We ran HSE06 hybrid DFT on ordered Mg0.5Cd2.5Ir2Ag (space group I4/mmm) and found that its energy of formation is 0.04 eV/atom.

We ran DFT-LDA on InGaSTe (space group Pm) (remark: doubtful: it includes the strain energy of another functional's geometry) and found that its energy of formation is -0.39 eV/atom.